Computed values

RPBE gives asymmetric coincidence-site-lattice GB in bcc W, Σ = 75, 52.2°, (3 -4 0)/(2 -11 10), with O interstitial (stability rank 1 (of 117 sites, from the most stable down) by ML interatomic potential, 0.66 solute atoms per nm² of area) (remark: not checked against measurements) a segregation energy from its most stable site in bulk W (negative if bound) of -3.45 eV.